Simulation summary

amorphous In-Ga-Zn oxide (In:Ga:Zn = 5:1:3), Zn atom (neighbours O at 1.90, 2.00 and 2.05 Å; H at 1.62 Å; nearest metal In at 2.75 Å; 1.62 Å from the defect) at an O vacancy holding one H (charge -1; as H on metal; the missing O was bonded to 3 In and 1 Zn; nearest metals In at 2.0 Å, In at 2.0 Å, Zn at 2.3 Å, In at 2.5 Å and In at 3.7 Å) / LAK on r2SCAN geometries (remark: such values missed their lab check; a learned potential made the glass; it may ionize in a larger cell; metals trap two of the electrons, and in HSE06 such forms are almost never as stable as charge +1; the sign means little, as η is near 1) / ⁶⁷Zn NMR quadrupolar coupling parameter C_Q -17.4 MHz / quadrupolar asymmetry 0.94
a-In–Ga–Zn–O with cation ratio In:Ga:Zn = 5:1:6, Zn atom (bonded to 4 O; 3.70 Å from the defect) at interstitial H (charge -1; as a hydroxyl; nearest metals Zn at 2.4 Å, Zn at 2.4 Å, In at 2.6 Å, In at 2.7 Å and Ga at 3.1 Å) / r2SCAN (remark: such values missed their lab check; a learned potential made the glass; it may ionize in a larger cell; metals trap two of the electrons, and in HSE06 such forms are almost never as stable as charge +1) / ⁶⁷Zn NMR quadrupolar coupling parameter C_Q 18.4 MHz / quadrupolar asymmetry 0.64
amorphous oxide of In and Zn in the atomic ratio 1:5, Zn atom (bonded to 5 O at 2.00 to 2.40 Å), quenched structure 5, no defects / r2SCAN with semicore states (remark: such values missed their lab check; a learned potential made the glass) / ⁶⁷Zn NMR quadrupolar coupling parameter C_Q -11.8 MHz
amorphous oxide of Ga and Zn in the atomic ratio 1:5, Zn atom (bonded to 4 O; 3.88 Å from the defect) at an O vacancy holding one H (charge -1; as H on metal; the missing O was bonded to 1 Ga and 3 Zn; nearest metals Ga at 1.6 Å, Zn at 1.8 Å, Zn at 2.1 Å, Zn at 2.7 Å and Ga at 3.2 Å) / LAK on r2SCAN geometries (remark: such values missed their lab check; a learned potential made the glass; metals trap two of the electrons, and in HSE06 such forms are almost never as stable as charge +1) / ⁶⁷Zn NMR quadrupolar coupling parameter C_Q 17.6 MHz
a-In–Ga–Zn–O with cation ratio In:Ga:Zn = 2:1:3, Zn atom (bonded to 4 O; 3.18 Å from the defect) at interstitial H (charge -1; as a hydroxyl; nearest metals Zn at 2.5 Å, Zn at 2.5 Å, In at 2.7 Å, Ga at 2.7 Å and Zn at 3.2 Å) / HSE06 on r2SCAN geometries (remark: such values missed their lab check; a learned potential made the glass; it may ionize in a larger cell; metals trap two of the electrons, and in HSE06 such forms are almost never as stable as charge +1) / ⁶⁷Zn NMR quadrupolar coupling parameter C_Q 23.4 MHz
a-In–Ga–Zn–O with cation ratio In:Ga:Zn = 1:3:6, Zn atom (bonded to 4 O; 2.91 Å from the defect) at an O vacancy holding one H (charge +1; as H on metal; the missing O was bonded to 1 Ga and 3 Zn; nearest metals Zn at 1.8 Å, Zn at 1.8 Å, Zn at 2.7 Å, Zn at 2.9 Å and Ga at 2.9 Å) / r2SCAN (remark: such values missed their lab check; a learned potential made the glass; includes a lasting rearrangement of the glass; the sign means little, as η is near 1) / ⁶⁷Zn NMR quadrupolar coupling parameter C_Q -12.0 MHz / quadrupolar asymmetry 0.90
a-In–Ga–Zn–O with cation ratio In:Ga:Zn = 3:2:1, Zn atom (bonded to 4 O at 1.94 to 2.04 Å), quenched structure 3, no defects / LAK on r2SCAN geometries (remark: such values missed their lab check; a learned potential made the glass) / ⁶⁷Zn NMR quadrupolar coupling parameter C_Q 9.2 MHz
a-In–Ga–Zn–O with cation ratio In:Ga:Zn = 4:1:1, Zn atom (bonded to 4 O; 2.28 Å from the defect) at interstitial H (charge -1; as a hydroxyl; nearest metals Zn at 2.3 Å, In at 2.6 Å, In at 2.6 Å, Zn at 2.9 Å and In at 3.0 Å) / r2SCAN (remark: such values missed their lab check; a learned potential made the glass; it may ionize in a larger cell; metals trap two of the electrons, and in HSE06 such forms are almost never as stable as charge +1; the sign means little, as η is near 1) / ⁶⁷Zn NMR quadrupolar coupling parameter C_Q 20.4 MHz / quadrupolar asymmetry 0.95